Simulation summary

When Sb [I41/amd] is calculated with r2SCAN+rVV10, the closest Sb–Sb contact distance is 3.11 Å.

When Sc2S2IBr [Pmm2, #25] is calculated with r2SCAN+rVV10, the NN Sc–S separation is 2.56 Å, the NN Sc–Br separation is 2.67 Å and the NN Sc–I separation is 2.86 Å.

When Ca8SnGe2 [C2/m] is calculated with r²SCAN, the NN Ca–Ge separation is 3.02 Å and the NN Ca–Sn separation is 3.16 Å.

When MnGa2I4Br4 [C2/m] is calculated with r2SCAN+U+rVV10, the NN Ga–Br separation is 2.39 Å, the NN Ga–I separation is 2.50 Å and the NN Mn–Br separation is 2.69 Å.

When ZrNb2N [P4/nmm, #129] is calculated with r²SCAN, the NN Nb–N separation is 2.13 Å, the NN Zr–N separation is 2.21 Å and the closest Nb–Nb contact distance is 2.80 Å.

We ran r2SCAN+U on Mn3OF5 [C2/m] and found that its NN Mn–O separation is 1.89 Å and its NN Mn–F separation is 2.00 Å.

We ran r2SCAN+rVV10 on Ge3Te2Se [Pmmn, #59] and found that its NN Ge–Se separation is 2.54 Å and its NN Ge–Te separation is 2.89 Å.

We ran r2SCAN+rVV10 on Sr3CaI8 [R-3m] and found that its NN Ca–I separation is 3.16 Å and its NN Sr–I separation is 3.26 Å.

We ran r2SCAN+U+rVV10 on TlTi2Cl8 [P-1, #2] and found that its NN Ti–Cl separation is 2.21 Å and its NN Tl–Cl separation is 3.45 Å.

When C26H24Cl6N2O2Pt [P-1, #2] is calculated with r2SCAN+rVV10, the NN H–O separation is 0.97 Å, the NN N–H separation is 1.04 Å, the NN H–C separation is 1.08 Å, the NN N–C separation is 1.34 Å, the closest C–C contact distance is 1.36 Å and the NN H–Cl separation is 2.32 Å.

We ran r²SCAN on AgMgZnF6 [C2/c, #15] and found that its NN Zn–F separation is 1.94 Å, its NN Mg–F separation is 1.95 Å and its NN Ag–F separation is 2.12 Å.

When TiNbTe4 [P2/m] is calculated with r2SCAN+rVV10, the NN Ti–Te separation is 2.76 Å and the NN Nb–Te separation is 2.79 Å.

When C16H10CdN4O4S2 [P-1, #2] is calculated with r2SCAN+rVV10, the NN N–H separation is 1.01 Å, the NN C–H separation is 1.08 Å, the NN C–O separation is 1.26 Å, the NN C–N separation is 1.31 Å, the closest C–C contact distance is 1.38 Å and the NN C–S separation is 1.74 Å.

We ran r²SCAN on Ca2Ag4Ga5 [Immm, #71] and found that its NN Ag–Ga separation is 2.65 Å, its closest Ga–Ga contact distance is 2.65 Å and its NN Ca–Ag separation is 3.09 Å.

We ran r²SCAN on Ti3CoPt2 [P4/mmm, #123] and found that its NN Ti–Co separation is 2.56 Å and its NN Ti–Pt separation is 2.73 Å.

We ran r2SCAN+rVV10 on BaCuSb2Te4 [Cmcm, #63] and found that its NN Cu–Te separation is 2.60 Å, its NN Sb–Te separation is 2.93 Å and its NN Ba–Te separation is 3.48 Å.

We ran r2SCAN+U on MnZr4(PO4)6 [R-3] and found that its NN P–O separation is 1.51 Å, its NN Zr–O separation is 2.01 Å and its NN Mn–O separation is 2.28 Å.

We ran r2SCAN+rVV10 on BaYPdTe3 [Cmcm, #63] and found that its NN Pd–Te separation is 2.67 Å, its NN Y–Te separation is 3.02 Å and its NN Ba–Te separation is 3.46 Å.

We ran r2SCAN+rVV10 on Ca2AlO3Cl [P4/nmm, #129] and found that its NN Al–O separation is 1.79 Å, its NN Ca–O separation is 2.25 Å and its NN Ca–Cl separation is 2.85 Å.

We ran r²SCAN on BaAuF4 [I4/mcm, #140] and found that its NN Au–F separation is 2.11 Å and its NN Ba–F separation is 2.67 Å.

We ran r²SCAN on Pt2TiAl [I4/mmm, #139] and found that its NN Pt–Al separation is 2.71 Å and its NN Pt–Ti separation is 2.71 Å.

When Rb2PbGeCl6 [P1] is calculated with r2SCAN+rVV10, the NN Ge–Cl separation is 2.54 Å, the NN Pb–Cl separation is 2.77 Å and the NN Rb–Cl separation is 3.30 Å.

When LiZr2N3 [Immm, #71] is calculated with r²SCAN, the NN Li–N separation is 2.18 Å and the NN Zr–N separation is 2.19 Å.

When Rb2MgMnCl6 [R-3m, #166] is calculated with r2SCAN+U+rVV10, the NN Mg–Cl separation is 2.46 Å, the NN Mn–Cl separation is 2.51 Å and the NN Rb–Cl separation is 3.53 Å.

When C4H5DyN2O7S [P21/c, #14] is calculated with r2SCAN+rVV10, the NN O–S separation is 1.46 Å and the NN Dy–O separation is 2.28 Å.

We ran r2SCAN+rVV10 on Ti2NbTe6 [C2/m, #12] and found that its NN Ti–Te separation is 2.76 Å and its NN Nb–Te separation is 2.80 Å.

We ran r²SCAN on Sr5Cu2N4 [P4/ncc, #130] and found that its NN Cu–N separation is 1.85 Å and its NN Sr–N separation is 2.55 Å.

We ran r²SCAN on Zr4Ru3Zn [Pmmm, #47] and found that its NN Zr–Ru separation is 2.81 Å and its NN Zr–Zn separation is 2.83 Å.

When TaCuGe2 [P4/nmm, #129] is calculated with r²SCAN, the NN Cu–Ge separation is 2.47 Å, the closest Ge–Ge contact distance is 2.60 Å and the NN Ta–Ge separation is 2.71 Å.

When Th3P4-type Nd3Te4 is calculated with r2SCAN+rVV10, the NN Nd–Te separation is 3.20 Å.

We ran r2SCAN+rVV10 on NaH2Cl3 [P21/m, #11] and found that its NN H–Cl separation is 1.30 Å and its NN Na–Cl separation is 2.73 Å.

When KCdMnCl5 [C2/c] is calculated with r2SCAN+U+rVV10, the NN Mn–Cl separation is 2.36 Å, the NN Cd–Cl separation is 2.52 Å and the NN K–Cl separation is 3.07 Å.